Calculated properties

HSE06 hybrid DFT gives interstitial Ni diffusion in bixbyite In2O3 (Ia-3) (path: the lowest for long-range travel, charge +2) (remark: the supercell may bias an open shell's anisotropy; a loosely converged saddle; not checked against measurements) a minimum ∂Em/∂ε_biax over orientations, (001) plane, tensile strain positive of -125 meV/%, a highest slope of migration energy vs. tensile biaxial strain in the (001) plane among hop orientations of -26 meV/%, a minimum strain derivative of the migration barrier over orientations, uniaxial stress along [110] (tensile strain positive) of -78 meV/% and a maximum strain derivative of the migration barrier over orientations, uniaxial stress along [110] (tensile strain positive) of 42 meV/%.
HSE06 hybrid DFT predicts that interstitial vanadium diffusion in rhombohedral LaAlO3 (R-3c) (path: the lowest for long-range travel along one line, charge +2) (remark: rough, as the host's stress is far from linear; a rival form or path lies close; the supercell may bias an open shell's anisotropy; not checked against measurements) has a rate of change of the diffusion barrier with equibiaxial tensile strain in the (001) plane of -161 meV/%, a minimum strain derivative of the migration barrier over orientations, uniaxial stress along [100] (tensile strain positive) of -292 meV/% and a maximum strain derivative of the migration barrier over orientations, uniaxial stress along [100] (tensile strain positive) of 142 meV/%.